Relaxed structures from a DFT study of interstitial H in amorphous Sn-Zn oxide (Sn:Zn = 1:2)

They can include metastable forms and reference structures, such as a clean host or a free molecule. Learned potentials proposed many of the starting structures, and made any amorphous part.

A periodic cell (HO88Sn22Zn44, charge +1), relaxed in r2SCAN:
155
Lattice="12.3566 0 0 0 12.3566 0 0 0 12.3566" pbc="T T T"
O 8.244 0.851 0.087
Zn 10.629 5.882 0.254
Zn 2.799 1.725 0.455
O 2.228 7.62 0.496
Zn 6.316 1.048 0.576
O 4.514 9.075 0.593
O 0.859 1.654 0.653
O 4.808 2.306 0.718
Zn 6.423 9.584 0.68
O 7.222 4.365 0.814
O 5.791 11.575 0.764
Zn 11.533 2.607 0.871
O 4.291 5.509 0.927
Zn 11.27 9.208 0.923
Sn 7.684 6.4 1.032
O 2.745 12.03 0.989
Sn 0.503 12.083 1.003
O 0.596 10.103 1.132
O 11.63 7.259 1.203
O 8.161 8.5 1.218
O 0.933 4.472 1.351
O 9.629 2.786 1.526
Zn 1.094 6.382 1.522
Zn 2.046 9.082 1.93
O 11.006 0.226 1.976
Sn 9.044 0.891 2.037
O 9.466 5.882 1.995
O 7.13 1.574 2.406
Zn 7.222 3.534 2.602
O 2.794 1.964 2.707
O 6.63 6.379 2.704
O 8.395 11.442 2.729
Zn 6.381 11.708 2.724
Zn 4.756 2.268 2.814
Zn 4.814 5.587 2.827
O 10.527 9.181 2.79
Zn 10.125 4.092 2.903
O 6.419 9.705 2.902
Sn 1.519 3.488 3.009
Sn 8.429 9.384 3.037
O 12.027 2.611 3.142
Sn 10.787 7.113 3.132
O 1.154 7.692 3.106
O 0.918 12.135 3.115
Sn 2.924 12.105 3.092
O 2.734 5.088 3.217
O 4.826 0.338 3.316
O 3.075 10.061 3.357
O 5.5 3.851 3.625
O 11.478 5.314 3.601
Zn 4.808 9.03 3.584
Sn 11.69 0.788 3.989
O 4.304 7.197 3.976
O 9.589 1.286 4.106
O 8.493 3.994 4.077
O 8.887 7.485 4.106
Zn 7.763 5.864 4.171
Sn 2.39 6.72 4.308
Zn 11.833 9.801 4.259
O 11.002 11.444 4.897
O 8.583 9.907 5.003
Zn 9.013 11.812 5.008
O 1.451 3.321 5.069
O 11.309 7.965 5.056
O 2.981 12.094 5.239
Zn 4.941 0.501 5.315
Zn 12.034 4.576 5.259
O 6.608 11.816 5.542
O 4.124 2.272 5.64
Sn 8.772 2.594 5.596
O 1.123 5.939 5.62
O 4.783 9.433 5.621
Sn 5.469 3.835 5.696
O 6.611 5.565 5.732
Zn 2.157 1.54 5.832
O 6.806 2.181 5.781
O 0.8 9.971 5.779
Sn 2.835 10.101 5.847
O 0.219 0.957 5.921
O 10.597 3.394 5.887
O 3.893 5.176 5.944
O 2.574 8.041 5.959
Sn 9.47 8.295 5.977
Zn 4.505 7.363 6.094
Zn 6.563 9.963 6.188
Zn 0.563 7.862 6.335
O 8.953 0.671 6.678
Sn 2.174 4.45 6.669
Zn 11.967 11.314 6.695
O 9.201 6.455 6.869
O 7.571 8.439 6.901
Zn 11.877 2.359 7.081
Sn 6.98 0.415 7.281
O 0.177 4.259 7.328
Zn 10.069 4.76 7.32
O 10.325 9.523 7.338
O 8.469 3.649 7.386
Sn 7.155 6.542 7.376
O 5.009 0.524 7.668
Zn 4.297 2.284 7.749
O 2.417 2.649 7.681
O 5.618 3.679 7.836
O 2.979 10.527 7.832
O 5.257 7.104 7.865
O 12.32 7.152 7.994
O 7.068 10.868 8.173
O 2.351 5.421 8.436
Zn 8.727 9.873 8.518
O 12.109 11.502 8.617
Zn 9.511 0.751 8.695
O 10.905 2.006 8.668
Zn 11.117 8.33 8.78
Zn 3.841 12.024 8.89
O 7.538 1.35 8.969
Sn 7.309 3.372 9.015
Sn 0.391 5.486 9.01
Zn 3.836 6.43 9.011
O 7.544 5.614 9.11
O 10.677 5.099 9.197
Zn 3.355 9.42 9.264
Zn 1.094 0.03 9.512
O 9.316 8.286 9.594
Zn 2.197 2.684 9.678
O 9.503 11.444 9.709
Zn 9.297 6.313 9.845
O 2.676 0.826 9.882
Zn 6.255 10.573 9.905
O 0.514 3.583 9.989
Sn 10.833 3.233 10.247
O 3.177 7.935 10.302
O 12.268 9.013 10.26
O 4.419 10.779 10.327
O 8.82 3.411 10.419
Sn 11.287 10.717 10.372
Zn 6.404 5.813 10.615
O 6.171 3.698 10.693
O 4.415 5.717 10.728
O 0.68 6.123 10.879
Zn 1.257 7.934 11.119
H 11.54 0.979 11.278
O 7.4 10.036 11.297
O 0.177 11.946 11.304
O 10.808 1.598 11.471
O 2.843 3.31 11.473
Zn 8.83 8.65 11.523
Zn 8.604 11.575 11.535
O 8.997 6.602 11.75
Zn 1.045 4.378 11.788
Sn 4.658 4.02 11.972
O 11.171 4.19 12.012
O 6.288 7.112 12.013
O 10.163 10.158 11.994
Sn 4.151 7.271 12.148
Zn 8.426 3.101 12.266
Zn 4.113 10.959 12.328

A periodic cell (HO88Sn22Zn44, charge +1), relaxed in HSE06:
155
Lattice="12.3566 0 0 0 12.3566 0 0 0 12.3566" pbc="T T T"
O 8.265 0.836 0.111
Zn 10.617 5.888 0.267
Zn 2.799 1.733 0.47
O 2.236 7.606 0.482
Zn 6.329 1.046 0.578
O 4.517 9.062 0.563
O 0.855 1.648 0.652
O 4.82 2.318 0.705
Zn 6.422 9.575 0.683
O 7.257 4.369 0.813
O 5.795 11.575 0.765
Zn 11.534 2.613 0.861
O 4.302 5.5 0.912
Zn 11.271 9.217 0.949
Sn 7.68 6.398 1.037
O 2.743 12.03 0.995
Sn 0.504 12.093 1.017
O 0.59 10.124 1.147
O 11.619 7.259 1.232
O 8.148 8.493 1.238
O 0.932 4.467 1.351
O 9.644 2.777 1.543
Zn 1.088 6.386 1.534
Zn 2.043 9.079 1.918
O 11.012 0.238 1.987
O 9.454 5.89 2.002
Sn 9.048 0.893 2.052
O 7.139 1.57 2.405
Zn 7.22 3.534 2.599
O 2.794 1.976 2.69
O 6.631 6.352 2.699
O 8.402 11.443 2.728
Zn 6.383 11.708 2.718
Zn 4.754 2.262 2.809
Zn 4.812 5.577 2.824
O 10.505 9.171 2.8
Zn 10.111 4.097 2.918
O 6.42 9.706 2.916
Sn 1.528 3.489 3.001
Sn 8.421 9.391 3.042
Sn 10.753 7.113 3.137
O 1.185 7.691 3.102
Sn 2.926 12.093 3.087
O 0.932 12.17 3.109
O 12.047 2.618 3.159
O 2.724 5.094 3.207
O 4.814 0.333 3.314
O 3.079 10.067 3.336
O 5.5 3.84 3.633
O 11.455 5.332 3.612
Zn 4.802 9.036 3.601
Sn 11.697 0.8 3.982
O 4.304 7.191 3.984
O 9.6 1.291 4.113
O 8.486 3.983 4.087
O 8.872 7.487 4.11
Zn 7.751 5.86 4.179
Sn 2.397 6.719 4.299
Zn 11.798 9.795 4.294
O 11.026 11.468 4.9
O 8.603 9.907 4.995
Zn 9.04 11.809 5.022
O 1.47 3.332 5.055
O 11.287 7.962 5.052
Zn 12.047 4.561 5.243
O 2.974 12.078 5.23
Zn 4.932 0.482 5.316
O 4.139 2.263 5.637
Sn 8.771 2.593 5.601
O 1.142 5.935 5.605
O 4.762 9.441 5.628
O 6.599 11.814 5.561
Sn 5.475 3.824 5.697
O 6.614 5.542 5.746
Zn 2.166 1.553 5.822
O 6.815 2.183 5.787
O 0.806 9.977 5.786
O 0.224 0.977 5.914
O 10.583 3.405 5.891
O 3.899 5.151 5.942
O 2.565 8.044 5.939
Sn 2.828 10.097 5.857
Sn 9.446 8.288 5.974
Zn 4.49 7.362 6.094
Zn 6.539 9.97 6.218
Zn 0.558 7.84 6.322
O 8.944 0.677 6.678
Sn 2.179 4.453 6.659
Zn 12.036 11.37 6.69
O 9.175 6.459 6.864
O 7.544 8.421 6.868
Zn 11.864 2.375 7.081
Sn 6.981 0.421 7.278
O 0.189 4.261 7.312
Zn 10.044 4.767 7.32
O 10.298 9.491 7.332
O 8.469 3.629 7.394
Sn 7.141 6.539 7.372
O 5.021 0.523 7.676
Zn 4.308 2.281 7.737
O 2.433 2.67 7.669
O 5.633 3.669 7.831
O 2.984 10.515 7.828
O 5.251 7.093 7.857
O 12.311 7.136 7.984
O 7.082 10.876 8.176
O 2.339 5.428 8.417
Zn 8.745 9.88 8.527
O 12.111 11.496 8.627
Zn 9.503 0.759 8.705
O 10.906 2.007 8.677
Zn 11.123 8.331 8.768
Zn 3.826 12.027 8.877
O 7.531 1.356 8.96
Sn 7.308 3.371 9.014
Sn 0.386 5.477 8.991
Zn 3.83 6.418 9.015
O 7.535 5.617 9.098
O 10.676 5.096 9.19
Zn 3.382 9.43 9.278
Zn 1.064 0.046 9.559
O 9.323 8.281 9.597
Zn 2.195 2.7 9.666
O 9.522 11.444 9.722
O 2.663 0.84 9.849
Zn 9.286 6.311 9.846
Zn 6.269 10.591 9.912
O 0.504 3.588 9.977
Sn 10.831 3.245 10.239
O 12.279 9.022 10.244
O 3.193 7.932 10.3
O 4.429 10.795 10.319
O 8.819 3.409 10.411
Sn 11.293 10.707 10.374
Zn 6.409 5.797 10.624
O 6.16 3.703 10.684
O 4.415 5.715 10.732
O 0.678 6.117 10.849
Zn 1.271 7.917 11.092
H 11.515 0.98 11.288
O 7.405 10.039 11.302
O 0.142 11.949 11.324
O 10.81 1.626 11.467
O 2.843 3.313 11.471
Zn 8.825 8.644 11.52
Zn 8.632 11.558 11.559
Zn 1.038 4.388 11.778
O 8.987 6.601 11.757
Sn 4.649 4.018 11.959
O 11.161 4.199 12.001
O 6.285 7.094 12.023
O 10.176 10.136 11.987
Sn 4.153 7.26 12.142
Zn 8.462 3.108 12.274
Zn 4.121 10.958 12.33

A periodic cell (O88Sn22Zn44), relaxed in r2SCAN:
154
Lattice="12.3566 0 0 0 12.3566 0 0 0 12.3566" pbc="T T T"
O 8.333 0.827 0.034
Zn 4.086 10.912 0.013
Zn 10.649 5.831 0.271
Zn 6.369 1.03 0.486
O 2.227 7.634 0.468
O 4.774 2.224 0.593
Zn 11.535 2.397 0.587
O 4.542 9.041 0.605
Zn 6.454 9.535 0.628
O 5.818 11.556 0.669
O 0.944 1.609 0.757
O 7.242 4.332 0.794
O 4.31 5.496 0.911
Zn 11.279 9.206 0.931
Sn 7.702 6.372 1.011
O 2.753 11.971 1.027
Sn 0.53 12.018 1.128
O 11.634 7.242 1.204
O 8.165 8.472 1.198
O 0.951 4.471 1.329
O 9.739 2.71 1.449
Zn 1.108 6.374 1.522
O 0.521 10.063 1.535
O 11.034 0.213 2.013
Sn 9.066 0.858 2.027
O 9.473 5.847 1.995
Zn 2.089 9.043 1.989
O 7.161 1.584 2.307
Zn 7.234 3.528 2.594
O 8.374 11.396 2.568
Zn 6.387 11.657 2.601
Zn 4.751 2.25 2.654
O 6.657 6.325 2.686
Zn 4.836 5.556 2.812
O 10.496 9.169 2.787
O 2.838 1.913 2.909
Sn 1.535 3.418 2.947
Zn 10.222 4.005 2.868
O 6.421 9.675 2.887
Sn 8.43 9.382 3.019
Sn 10.78 7.109 3.128
O 1.218 7.626 3.106
Sn 2.966 12.13 3.113
O 12.017 2.631 3.223
O 2.764 5.025 3.195
O 0.956 12.176 3.207
O 4.9 0.323 3.253
O 3.113 10.071 3.389
O 5.493 3.797 3.582
O 11.481 5.323 3.596
Zn 4.82 9.017 3.598
Sn 11.703 0.8 4.029
O 8.539 3.943 4.029
O 4.334 7.17 3.96
O 9.567 1.219 4.118
Zn 7.827 5.822 4.137
O 8.886 7.486 4.106
Zn 11.872 9.849 4.242
Sn 2.438 6.649 4.309
O 11.328 8.009 5.033
O 8.588 9.937 4.984
O 11.066 11.464 4.969
O 1.484 3.32 5.055
Zn 5.054 0.588 5.204
Zn 12.066 4.529 5.211
Zn 9.118 11.78 5.165
O 3.07 12.101 5.241
Sn 8.758 2.56 5.596
O 1.138 5.93 5.61
O 4.797 9.396 5.637
O 4.166 2.242 5.71
O 6.786 2.168 5.729
Sn 5.485 3.828 5.664
O 6.625 5.553 5.672
O 6.51 11.799 5.701
Zn 2.224 1.543 5.77
O 10.594 3.368 5.84
O 0.832 10.021 5.827
O 0.293 0.965 5.947
O 3.898 5.168 5.905
O 2.584 8.046 5.935
Sn 2.87 10.12 5.861
Sn 9.48 8.311 5.967
Zn 4.517 7.368 6.089
Zn 0.585 7.875 6.296
Zn 6.54 9.94 6.265
O 8.882 0.642 6.715
Sn 2.185 4.441 6.651
O 9.222 6.443 6.822
Zn 12.174 11.433 6.826
O 7.573 8.41 6.866
Zn 11.92 2.368 7.046
O 8.419 3.698 7.32
O 0.189 4.259 7.291
Zn 10.08 4.728 7.275
Sn 7.184 6.501 7.331
Sn 6.902 0.362 7.432
O 10.291 9.521 7.359
O 2.462 2.655 7.684
Zn 4.353 2.278 7.773
O 5.644 3.706 7.806
O 5.286 7.063 7.839
O 2.99 10.594 7.841
O 12.304 7.153 7.937
O 4.994 0.546 8.088
O 7.045 10.818 8.262
O 2.361 5.427 8.416
O 10.719 2.179 8.477
Zn 8.721 9.852 8.585
Zn 9.605 0.687 8.68
Zn 11.091 8.308 8.759
O 12.153 11.804 8.755
O 7.599 1.366 9.009
Sn 7.328 3.376 8.997
Sn 0.385 5.508 8.967
Zn 3.845 6.45 8.989
O 10.676 5.11 9.149
O 7.551 5.605 9.089
Zn 3.492 12.142 9.081
Zn 3.312 9.477 9.271
Zn 2.273 2.832 9.602
O 9.302 8.23 9.586
O 9.555 11.405 9.704
Zn 9.295 6.274 9.849
O 0.52 3.622 9.916
Zn 6.149 10.622 9.975
Zn 0.487 0.768 10.23
O 2.437 0.954 10.218
Sn 10.831 3.233 10.167
O 12.304 9.001 10.156
O 3.195 7.952 10.27
O 8.826 3.439 10.42
Sn 11.405 10.746 10.353
O 4.314 10.834 10.384
Zn 6.392 5.813 10.577
O 6.158 3.709 10.658
O 4.407 5.725 10.71
O 0.658 6.141 10.845
O 11.251 1.511 11.107
Zn 1.268 7.94 11.077
O 7.413 10.011 11.252
O 2.826 3.4 11.417
Zn 8.869 8.626 11.509
Zn 8.658 11.523 11.509
O 0.4 11.586 11.528
Zn 1.004 4.398 11.762
O 9.025 6.566 11.753
O 10.221 10.106 11.947
Sn 4.655 4.008 11.953
O 11.182 4.149 11.964
O 6.299 7.092 11.995
Sn 4.153 7.26 12.13
Zn 2.743 1.508 12.282
Zn 8.464 3.089 12.264

A periodic cell (HO88Sn22Zn44, net moment 1 μB), relaxed in r2SCAN:
155
Lattice="12.3566 0 0 0 12.3566 0 0 0 12.3566" pbc="T T T"
O 8.299 0.845 0.037
Zn 10.653 5.816 0.242
O 2.217 7.677 0.414
Zn 6.354 1.043 0.508
O 0.883 1.482 0.496
Zn 2.831 1.712 0.473
O 4.52 9.061 0.548
Zn 11.508 2.414 0.645
Zn 6.414 9.589 0.622
O 4.83 2.283 0.67
O 5.774 11.587 0.731
O 7.247 4.335 0.787
O 4.298 5.515 0.887
Zn 11.243 9.187 0.886
Sn 7.691 6.378 0.971
O 2.711 11.909 1.076
O 11.643 7.236 1.176
O 8.095 8.485 1.157
Sn 0.504 11.958 1.179
O 0.997 4.488 1.299
O 9.698 2.715 1.442
Zn 1.118 6.4 1.478
O 0.413 10.041 1.815
Zn 2.123 9.03 1.944
O 11.031 0.222 1.997
Sn 9.056 0.856 2.017
O 9.468 5.837 1.954
O 7.152 1.559 2.349
O 2.808 1.986 2.6
Zn 7.247 3.516 2.571
O 6.653 6.349 2.649
O 8.377 11.415 2.627
O 10.412 9.122 2.702
Zn 6.38 11.717 2.669
Zn 4.763 2.27 2.785
Zn 4.848 5.573 2.785
Zn 10.21 4.003 2.858
O 6.394 9.719 2.879
Sn 1.529 3.503 2.974
Sn 8.389 9.367 2.985
O 12.039 2.612 3.087
Sn 10.748 7.088 3.086
O 1.283 7.613 3.071
Sn 2.972 12.075 3.141
O 2.813 5.042 3.203
O 0.983 12.281 3.197
O 4.855 0.355 3.33
O 3.107 10.044 3.379
O 11.5 5.307 3.547
O 5.531 3.834 3.592
Zn 4.825 9.033 3.622
Zn 11.979 9.878 3.934
Sn 11.693 0.83 4.04
O 8.541 3.942 4.014
O 4.383 7.184 3.979
O 9.582 1.247 4.106
Zn 7.792 5.805 4.107
O 8.857 7.455 4.071
Sn 2.483 6.666 4.312
O 11.055 11.405 4.836
O 11.321 7.996 4.938
O 8.576 9.909 4.945
O 1.474 3.312 5.029
Zn 9.068 11.778 5.053
Zn 12.038 4.6 5.222
Zn 4.986 0.491 5.349
O 3.02 12.072 5.263
O 4.143 2.257 5.608
Sn 8.771 2.573 5.594
O 1.144 5.932 5.572
O 6.623 11.815 5.618
Sn 5.488 3.826 5.669
O 6.649 5.536 5.673
O 4.791 9.443 5.651
O 0.81 9.929 5.691
Zn 2.179 1.521 5.827
O 6.809 2.167 5.755
O 10.601 3.394 5.812
O 0.244 0.983 5.899
O 3.902 5.176 5.885
Sn 9.491 8.3 5.891
Sn 2.834 10.083 5.902
O 2.61 8.015 5.954
Zn 4.554 7.392 6.096
Zn 0.552 7.861 6.221
Zn 6.568 9.956 6.228
Sn 2.197 4.444 6.628
O 8.956 0.617 6.707
Zn 11.92 11.096 6.706
O 9.266 6.448 6.81
O 7.602 8.41 6.838
Zn 11.94 2.385 7.023
O 8.423 3.696 7.318
O 0.198 4.276 7.27
Zn 10.085 4.715 7.294
Sn 7.229 6.499 7.315
O 10.313 9.518 7.283
Sn 6.97 0.369 7.39
O 2.474 2.659 7.642
O 4.92 0.435 7.729
Zn 4.365 2.24 7.722
O 5.609 3.698 7.801
O 5.335 7.042 7.817
O 12.325 7.175 7.914
O 2.879 10.52 7.867
O 7.03 10.806 8.198
Zn 10.079 0.425 8.441
O 10.709 2.203 8.432
O 2.369 5.439 8.382
Zn 8.695 9.833 8.525
O 11.844 11.674 8.561
Zn 11.022 8.251 8.702
Sn 0.402 5.517 8.95
Zn 3.889 6.418 8.937
Zn 3.473 12.135 8.913
O 7.343 1.363 9.037
Sn 7.318 3.347 8.984
O 7.564 5.584 9.069
O 10.698 5.11 9.156
O 9.247 8.218 9.534
Zn 3.104 9.584 9.48
Zn 2.255 2.75 9.601
O 9.471 11.386 9.684
O 0.537 3.631 9.91
Zn 9.289 6.247 9.852
Zn 6.127 10.618 9.901
O 2.376 0.878 10.004
Sn 10.839 3.187 10.151
O 3.325 7.887 10.215
O 12.101 8.924 10.201
Sn 11.333 10.759 10.326
O 4.32 10.918 10.345
O 8.838 3.429 10.396
Zn 6.376 5.791 10.531
H 1.745 9.71 10.644
O 6.183 3.706 10.673
O 4.394 5.672 10.679
Zn 0.653 0.884 10.769
O 0.725 6.186 10.813
Zn 1.302 8.002 10.987
O 11.201 1.461 11.118
O 7.36 10.042 11.232
Zn 8.581 11.579 11.439
O 2.829 3.316 11.466
Zn 8.823 8.658 11.469
O 0.371 11.429 11.577
Zn 1.035 4.415 11.73
O 9.04 6.594 11.738
Sn 4.653 4.009 11.935
O 11.212 4.13 11.95
O 6.293 7.073 11.941
O 10.176 10.123 11.944
Sn 4.163 7.26 12.088
Zn 8.43 3.079 12.225
Zn 4.08 10.961 12.323

A periodic cell (HO88Sn22Zn44, net moment 1 μB), relaxed in HSE06:
155
Lattice="12.3566 0 0 0 12.3566 0 0 0 12.3566" pbc="T T T"
O 8.261 0.938 0.039
Zn 10.662 5.796 0.271
Zn 6.315 1.09 0.544
O 0.884 1.473 0.509
Zn 2.824 1.75 0.516
O 2.253 7.668 0.452
O 4.555 9.079 0.529
Zn 6.447 9.624 0.624
O 4.803 2.332 0.704
Zn 11.475 2.364 0.653
O 5.774 11.616 0.704
O 7.267 4.353 0.811
O 4.315 5.532 0.904
Zn 11.37 9.102 0.931
Sn 7.704 6.382 0.99
O 2.713 11.897 1.105
O 11.687 7.165 1.246
O 8.106 8.494 1.152
Sn 0.523 11.953 1.2
O 1.014 4.469 1.323
O 9.691 2.712 1.482
Zn 1.169 6.374 1.552
O 0.448 10.052 1.866
O 11.036 0.25 1.976
Sn 9.042 0.866 2.031
O 9.467 5.841 1.979
Zn 2.139 9.026 2.007
O 7.148 1.553 2.374
O 8.383 11.403 2.529
O 2.794 1.992 2.631
Zn 7.242 3.517 2.589
O 6.666 6.356 2.659
O 10.421 9.094 2.695
Zn 6.379 11.721 2.651
Zn 4.741 2.287 2.831
Zn 4.864 5.575 2.804
Zn 10.195 4.003 2.898
O 6.413 9.726 2.88
Sn 1.523 3.5 3.002
Sn 8.408 9.385 2.965
O 12.038 2.621 3.131
Sn 10.729 7.07 3.113
O 1.34 7.604 3.12
O 2.801 5.037 3.225
Sn 2.972 12.083 3.156
O 0.989 12.312 3.2
O 4.848 0.355 3.334
O 3.129 10.058 3.439
O 5.535 3.843 3.631
O 11.481 5.308 3.589
Zn 4.86 9.023 3.647
Sn 11.683 0.837 4.018
O 8.523 3.941 4.049
O 4.399 7.176 4.012
Zn 11.958 9.857 3.967
O 9.571 1.236 4.12
Zn 7.771 5.815 4.142
O 8.851 7.464 4.077
Sn 2.514 6.642 4.356
O 11.072 11.425 4.817
O 8.594 9.923 4.916
O 11.303 7.999 4.953
O 1.473 3.313 5.055
Zn 9.104 11.775 5.106
Zn 12.041 4.593 5.244
O 3.011 12.083 5.27
Zn 4.986 0.496 5.353
O 4.153 2.267 5.62
Sn 8.757 2.568 5.609
O 1.157 5.929 5.6
O 6.619 11.825 5.647
Sn 5.489 3.83 5.701
O 6.636 5.54 5.723
O 4.792 9.443 5.671
O 0.826 9.948 5.694
Zn 2.185 1.535 5.834
O 6.804 2.166 5.792
O 10.578 3.395 5.837
Sn 2.842 10.078 5.849
O 0.229 0.961 5.915
O 3.891 5.174 5.918
Sn 9.459 8.307 5.882
O 2.609 8.02 5.962
Zn 4.557 7.407 6.124
Zn 0.547 7.85 6.217
Zn 6.563 9.977 6.24
Zn 12.093 11.307 6.631
O 8.942 0.618 6.729
Sn 2.192 4.445 6.656
O 9.237 6.469 6.829
O 7.569 8.41 6.809
Zn 11.927 2.4 7.028
O 8.405 3.655 7.347
O 0.198 4.278 7.277
Zn 10.027 4.717 7.304
Sn 7.207 6.526 7.344
O 10.25 9.492 7.291
Sn 6.957 0.38 7.405
O 2.477 2.669 7.648
O 4.915 0.42 7.749
Zn 4.365 2.225 7.726
O 5.603 3.687 7.821
O 2.847 10.486 7.838
O 5.311 7.081 7.869
O 12.35 7.187 7.954
O 7.058 10.822 8.22
Zn 10.093 0.413 8.407
O 2.334 5.427 8.421
O 10.722 2.185 8.453
Zn 8.71 9.833 8.548
O 11.851 11.662 8.541
Zn 10.962 8.208 8.629
Zn 3.44 12.113 8.917
Sn 7.298 3.339 9.006
Sn 0.362 5.489 8.954
Zn 3.858 6.403 8.971
O 7.314 1.353 9.066
O 7.543 5.587 9.073
H 0.756 9.432 9.116
O 10.678 5.088 9.154
Zn 3.479 9.466 9.259
Zn 2.248 2.764 9.607
O 9.281 8.199 9.552
O 9.512 11.413 9.727
O 0.511 3.615 9.919
Zn 9.266 6.215 9.886
O 0.218 9.158 9.872
Zn 6.165 10.647 9.924
O 2.37 0.888 9.99
Sn 10.823 3.163 10.162
O 3.251 7.943 10.254
Sn 11.374 10.829 10.329
O 4.339 10.888 10.319
O 8.828 3.425 10.397
Zn 6.375 5.782 10.56
O 6.149 3.725 10.686
O 4.38 5.716 10.717
Zn 0.68 0.902 10.824
O 0.578 6.163 10.825
Zn 1.395 7.851 11.017
O 11.192 1.435 11.121
O 7.434 10.119 11.245
Zn 8.434 11.801 11.281
O 2.815 3.339 11.473
Zn 8.86 8.666 11.489
O 0.398 11.425 11.602
Zn 0.979 4.39 11.751
O 9.049 6.575 11.766
O 10.465 9.792 11.782
Sn 4.623 4.032 11.949
O 11.188 4.088 11.964
O 6.309 7.076 11.96
Sn 4.198 7.275 12.125
Zn 8.434 3.103 12.243
Zn 4.081 10.963 12.321

A periodic cell (HO88Sn22Zn44, charge -1), relaxed in r2SCAN:
155
Lattice="12.3566 0 0 0 12.3566 0 0 0 12.3566" pbc="T T T"
O 8.265 0.851 0.024
Zn 4.082 10.986 0.013
Zn 10.73 5.825 0.215
O 2.261 7.753 0.21
Zn 6.331 1.089 0.529
O 0.863 1.475 0.492
Zn 2.81 1.723 0.504
Zn 11.485 2.365 0.615
O 4.81 2.335 0.678
Zn 6.424 9.609 0.727
O 7.308 4.295 0.812
O 4.511 9.061 0.768
O 5.774 11.62 0.756
O 4.304 5.585 0.877
Zn 11.24 9.218 0.866
Sn 7.756 6.327 0.98
O 2.719 11.954 1.115
O 11.687 7.26 1.151
O 8.121 8.448 1.198
Sn 0.515 11.955 1.194
O 1.012 4.533 1.289
Zn 1.204 6.453 1.358
O 9.719 2.676 1.451
O 0.454 10.032 1.777
Zn 2.21 9.077 1.851
O 11.043 0.209 2.036
Sn 9.067 0.827 2.014
O 9.545 5.816 1.959
O 7.172 1.534 2.367
O 2.771 2.015 2.622
Zn 7.26 3.491 2.601
O 8.385 11.394 2.576
O 6.71 6.323 2.654
O 10.464 9.132 2.711
Zn 6.396 11.749 2.678
Zn 4.718 2.311 2.781
Zn 4.883 5.601 2.758
Zn 10.26 3.987 2.864
O 6.431 9.743 2.903
Sn 1.502 3.555 2.989
O 1.372 7.635 2.952
Sn 8.434 9.37 2.99
O 12.032 2.622 3.116
Sn 10.809 7.092 3.07
O 2.826 5.053 3.196
Sn 2.978 12.102 3.189
O 0.978 12.267 3.224
O 4.867 0.398 3.345
O 3.107 10.077 3.372
O 5.52 3.857 3.56
O 11.561 5.313 3.558
Zn 4.814 9.058 3.554
O 4.394 7.199 3.926
O 8.594 3.925 4.003
Zn 11.992 9.89 3.981
Sn 11.702 0.83 4.076
Zn 7.867 5.789 4.097
O 8.915 7.452 4.067
O 9.578 1.206 4.159
Sn 2.484 6.695 4.266
O 11.37 8.012 4.939
O 8.632 9.918 4.937
O 11.077 11.413 4.912
O 1.488 3.381 5.047
Zn 9.086 11.775 5.17
Zn 5.11 0.582 5.346
Zn 12.045 4.614 5.253
O 3.051 12.096 5.286
O 6.781 2.212 5.605
O 4.141 2.269 5.621
Sn 8.745 2.552 5.607
Sn 5.497 3.842 5.642
O 6.699 5.514 5.637
O 1.153 5.982 5.559
O 4.799 9.44 5.59
Zn 2.211 1.579 5.818
O 10.592 3.392 5.832
O 0.822 9.938 5.75
O 6.617 11.792 5.77
O 0.291 1.045 5.898
O 3.926 5.199 5.859
O 2.625 8.034 5.903
Sn 9.529 8.3 5.888
Sn 2.863 10.108 5.925
Zn 4.579 7.391 6.002
Zn 0.591 7.875 6.275
Zn 6.518 9.905 6.283
Sn 2.222 4.535 6.651
O 8.872 0.583 6.802
O 9.286 6.433 6.785
O 7.634 8.398 6.8
Zn 11.873 10.997 6.799
Zn 11.961 2.414 7.031
O 8.409 3.664 7.331
O 0.22 4.319 7.275
Zn 10.068 4.699 7.298
Sn 7.259 6.484 7.278
O 10.285 9.522 7.316
Sn 6.911 0.184 7.627
Zn 4.367 2.25 7.731
O 2.506 2.767 7.664
O 5.367 7.015 7.69
O 4.899 0.457 7.838
O 5.625 3.694 7.776
O 12.23 7.191 7.919
O 2.981 10.468 7.876
O 6.848 10.615 8.333
O 10.718 2.194 8.424
O 2.371 5.639 8.365
Zn 10.052 0.423 8.468
Zn 8.597 9.777 8.57
O 11.78 11.652 8.631
Zn 10.955 8.267 8.775
Zn 3.961 6.593 8.934
Sn 7.288 3.345 8.995
Sn 0.388 5.554 8.954
Zn 3.46 12.058 8.975
O 7.334 1.359 9.131
O 7.531 5.578 9.052
O 10.675 5.098 9.152
O 9.13 8.172 9.543
H 1.904 8.353 9.531
Zn 3.081 9.424 9.517
Zn 2.235 2.742 9.602
O 9.354 11.378 9.688
O 2.319 0.877 9.949
O 0.526 3.645 9.884
Zn 9.249 6.212 9.875
Zn 5.806 9.898 9.991
Sn 10.827 3.186 10.137
O 4.567 8.232 10.145
O 8.817 3.435 10.396
O 11.857 8.926 10.367
Sn 11.206 10.79 10.415
O 4.117 10.866 10.441
Zn 6.284 5.835 10.468
O 6.103 3.778 10.649
Zn 0.625 0.834 10.738
O 4.251 5.73 10.679
O 0.602 6.158 10.852
Zn 1.102 8.016 10.972
O 11.177 1.44 11.089
O 7.254 9.946 11.279
Zn 8.35 11.563 11.397
O 2.79 3.302 11.478
Zn 8.795 8.649 11.501
O 0.335 11.41 11.597
Zn 0.997 4.38 11.726
O 9.099 6.583 11.758
Sn 4.585 4.066 11.931
O 11.198 4.089 11.951
O 6.363 6.999 11.973
O 10.055 10.193 12.034
Sn 4.284 7.359 12.052
Zn 8.447 3.035 12.229
